First-principles data

1. InGaZnO$_{4}$ (amorphous, quench rate = 270 K/ps), Zn atom (bonded to 4 O at 1.92 to 2.02 Å), defect-free, quenched sample 8: r2SCAN meta-GGA (remark: such values missed their lab check; a learned potential made the glass) ⁶⁷Zn quadrupole coupling constant (C_Q) 17.0 MHz, η (EFG) 0.41